Simulation summary

According to r2SCAN+rVV10 with HSE06 band edges, Sr₃Ti₂O₇(001) with an ilmenite-type CaSnO₃(0001) overlayer has a VBM of the film relative to the substrate of -1.45 eV and a CBM of the film relative to the substrate of -0.10 eV. At the r2SCAN+rVV10 with HSE06 band edges level, P4/nmm BiOCl(001) on Pa-3 MgTe2(110) shows a VBM of the film relative to the substrate of -2.99 eV. According to r2SCAN+rVV10 with HSE06 band edges, F-43m AlAs(110) on P42/mnm GeO2(110) has a VBM of the film relative to the substrate of 1.98 eV and a CBM of the film relative to the substrate of 0.21 eV. According to r2SCAN+rVV10 with HSE06 band edges, RbN₃(112) with a BaSe(100) overlayer has a VBM of the film relative to the substrate of 1.49 eV and a CBM of the film relative to the substrate of -1.40 eV. According to r2SCAN+rVV10 with HSE06 band edges, P63mc BeO(10-10) on Fdd2 PdF4(010) has a VBM of the film relative to the substrate of 0.42 eV and a CBM of the film relative to the substrate of 7.06 eV. According to r2SCAN+rVV10 with HSE06 band edges, AlGaN₂(100) [wurtzite (11-20)] with an InGaN₂(010) [wurtzite (10-10)] overlayer has a VBM of the film relative to the substrate of 0.43 eV and a CBM of the film relative to the substrate of -2.36 eV. According to r2SCAN+rVV10 with HSE06 band edges, Rb₂S(111) with a Mg₃Sb₂(101̄1) overlayer has a VBM of the film relative to the substrate of 1.61 eV and a CBM of the film relative to the substrate of -0.83 eV. According to r2SCAN+rVV10 with HSE06 band edges, Li₂S(110) with a Lu₂Ti₂O₇(110) overlayer has a VBM of the film relative to the substrate of -1.67 eV and a CBM of the film relative to the substrate of -1.72 eV. At the r2SCAN+rVV10 with HSE06 band edges level, Cu₂ZnGeSe₄(001) with a Cu₂HgGeS₄(001) overlayer shows a VBM of the film relative to the substrate of -0.38 eV and a CBM of the film relative to the substrate of -0.09 eV. According to r2SCAN+rVV10 with HSE06 band edges, Cmcm BaZnOS(010) on Pnma Sr2Si(010) has a VBM of the film relative to the substrate of -2.49 eV and a CBM of the film relative to the substrate of 0.09 eV. According to r2SCAN+rVV10 with HSE06 band edges, CeO₂(110) with an AlInP₂(100) [zincblende (110)] overlayer has a VBM of the film relative to the substrate of 2.54 eV and a CBM of the film relative to the substrate of 1.25 eV. At the r2SCAN+rVV10 level, Ge(100) with a tetragonal BaTiO₃(100) overlayer (remark: this method missed its lab check) shows a VBM of the film relative to the substrate of -2.47 eV and a CBM of the film relative to the substrate of -0.61 eV. In the lab, the interface of Ge with BaTiO3 shows a conduction band offset of 0.1 eV (in size, approximate; epitaxial a-axis film on Ge with half-monolayer Sr template). According to HSE06, CuInS₂(110) with an AlP(110) overlayer has a VBM of the film relative to the substrate of -0.39 eV. According to r2SCAN+rVV10 with HSE06 band edges, rhombohedral Ga₂O₃(101̄1) with a Sr₂Ge(100) overlayer has a VBM of the film relative to the substrate of 4.06 eV and a CBM of the film relative to the substrate of 0.21 eV. According to r2SCAN+rVV10 with HSE06 band edges, Ba₂ZnN₂(001) with a LaCuOSe(102) overlayer has a VBM of the film relative to the substrate of -0.47 eV and a CBM of the film relative to the substrate of 0.97 eV. At the r2SCAN+rVV10 with HSE06 band edges level, Sr₂ZnN₂(001) with a BaMoO₄(001) overlayer shows a VBM of the film relative to the substrate of -4.27 eV and a CBM of the film relative to the substrate of -0.36 eV. At the HSE06 level, I-42d ZnSnSb2(101) on I-42d CdSnAs2(101), fit 2 (remark: not checked against measurements) shows a VBM of the film relative to the substrate of 0.59 eV and a CBM of the film relative to the substrate of 0.76 eV. According to r2SCAN+rVV10 with HSE06 band edges, AgAlTe₂(103) with a CuInTe₂(103) overlayer, fit 2 (remark: not checked against measurements) has a VBM of the film relative to the substrate of 0.48 eV and a CBM of the film relative to the substrate of -0.65 eV. At the r2SCAN+rVV10 with HSE06 band edges level, Zn₂SnO₄(010) [spinel (110)] with an Ag₃PO₄(110) overlayer shows a VBM of the film relative to the substrate of 0.51 eV and a CBM of the film relative to the substrate of -0.54 eV. At the r2SCAN+rVV10 with HSE06 band edges level, ZnSiAs₂(101) with an InP(110) overlayer shows a VBM of the film relative to the substrate of -0.27 eV and a CBM of the film relative to the substrate of -0.58 eV. At the r2SCAN+rVV10 with HSE06 band edges level, MnTe(112̄0) with a CaIr₂P₂(101̄0) overlayer shows a VBM of the film relative to the substrate of -0.14 eV and a CBM of the film relative to the substrate of -0.54 eV. According to r2SCAN+rVV10 with HSE06 band edges, trigonal La₂O₃(0001) with an InN(101̄0) overlayer has a VBM of the film relative to the substrate of 1.30 eV and a CBM of the film relative to the substrate of -3.29 eV. According to r2SCAN+rVV10 with HSE06 band edges, BaBr₂(001) with an In₄Sn₃O₁₂(001) overlayer has a VBM of the film relative to the substrate of -0.57 eV and a CBM of the film relative to the substrate of -2.98 eV. At the r2SCAN+rVV10 with HSE06 band edges level, MgO(100) with a Pb₂ZrTiO₆(110) [perovskite (100)] overlayer shows a VBM of the film relative to the substrate of 0.77 eV. According to r2SCAN+rVV10 with HSE06 band edges, Ba₃As₁₄(010) with a cubic C(110) overlayer has a VBM of the film relative to the substrate of -0.30 eV and a CBM of the film relative to the substrate of 3.24 eV. According to r2SCAN+rVV10 with HSE06 band edges, YScO₃(001) with an AlInP₂(100) [zincblende (110)] overlayer has a VBM of the film relative to the substrate of 2.34 eV and a CBM of the film relative to the substrate of -1.77 eV. According to r2SCAN+rVV10 with HSE06 band edges, Dy₂O₃(110) with a ZrS₃(001) overlayer (remark: 4f levels left out) has a VBM of the film relative to the substrate of -0.78 eV and a CBM of the film relative to the substrate of -4.30 eV. According to HSE06, cubic CdS(100) with a ZnSnAs₂(100) overlayer, fit 2 (remark: not checked against measurements) has a VBM of the film relative to the substrate of 1.19 eV and a CBM of the film relative to the substrate of -0.26 eV. At the r2SCAN+rVV10 level, cubic CdSe(110) with a cubic CdS(110) overlayer, fit 2 (remark: this method missed its lab check) shows a VBM of the film relative to the substrate of -0.46 eV and a CBM of the film relative to the substrate of 0.14 eV. At the r2SCAN+rVV10 with HSE06 band edges level, SrCaGe(001) with a RbTbS₂(0001) overlayer (remark: 4f levels left out) shows a VBM of the film relative to the substrate of -2.99 eV and a CBM of the film relative to the substrate of -0.72 eV. According to r2SCAN+rVV10, AgGaTe₂(110) with a cubic CdSe(110) overlayer (remark: not checked against measurements) has a VBM of the film relative to the substrate of -0.92 eV and a CBM of the film relative to the substrate of -0.62 eV. According to r2SCAN+rVV10 with HSE06 band edges, P-3m1 Rb2PtC2(10-10) on I-42d CdGeAs2(100) has a VBM of the film relative to the substrate of -0.04 eV and a CBM of the film relative to the substrate of 0.99 eV.